At the DFT-HSE06 level, ScZrV2P2 in I4mm shows a lowest zone-center optical phonon frequency (negative if imaginary) of 178.0 1/cm. At the DFT-PBEsol level, AgBiOSe in P4/nmm shows a lowest zone-center optical phonon frequency (negative if imaginary) of 38.72 1/cm. According to MACE-MPA-0 (machine-learned potential), SrAgPO4 in I-4 has a lowest zone-center optical phonon frequency (negative if imaginary) of 43.97 1/cm. According to DFT-HSE06, ilmenite-type LiNbO3 in R-3 (under +4.5% shear between [1-100] and [11-20]) has a lowest zone-center optical phonon frequency (negative if imaginary) of 127.5 1/cm. According to DFT-r2SCAN, FeGa2Te4 in P-42m (-3.6% uniaxial strain along [001]) (remark: not the ground state) has a lowest zone-center optical phonon frequency (negative if imaginary) of 55.94 1/cm. According to DFT-HSE06, Ti2MoGe2 in C2/m has a lowest zone-center optical phonon frequency (negative if imaginary) of 69.02 1/cm. At the DFT-PBEsol level, CsK2I3 in P-3m1 shows a lowest zone-center optical phonon frequency (negative if imaginary) of 37.63 1/cm, a ⟨ε∞⟩ of 2.943, an orientationally averaged refractive index in the long-wavelength limit of 1.716 and a birefringence (ne − no) of 0.009. At the DFT-r2SCAN level, Cu2ZnY2Se5 in Cm shows a lowest zone-center optical phonon frequency (negative if imaginary) of 21.96 1/cm. At the DFT-r2SCAN level, Pt4Pd6LiCu in I4/mmm shows a lowest zone-center optical phonon frequency (negative if imaginary) of 59.27 1/cm. According to DFT (LDA), Ru2NiAl3 in Cmmm has a lowest zone-center optical phonon frequency (negative if imaginary) of 148.0 1/cm. According to DFT-HSE06, CoPdSn2 in P-3m1 has a lowest zone-center optical phonon frequency (negative if imaginary) of 139.4 1/cm. At the DFT-r2SCAN level, hexagonal perovskite Ba5Ta4O15 (uniaxial strain ε = +0.8% along [1-100]) shows a lowest zone-center optical phonon frequency (negative if imaginary) of 63.01 1/cm. At the PET-OMat-S (machine-learned potential) level, AuAg2Zn in I-4m2 shows a lowest zone-center optical phonon frequency (negative if imaginary) of 68.38 1/cm. According to r²SCAN+D3(BJ), As4Se3 in Pnma has a lowest zone-center optical phonon frequency (negative if imaginary) of 20.77 1/cm. According to PBEsol+SOC, TaRh in Pmma has a lowest zone-center optical phonon frequency (negative if imaginary) of 27.27 1/cm. At the MACE-MPA-0 (machine-learned potential) level, Ba2SnPbO6 in C2/m (uniaxial strain ε = -1% along [100]) shows a lowest zone-center optical phonon frequency (negative if imaginary) of 41.62 1/cm.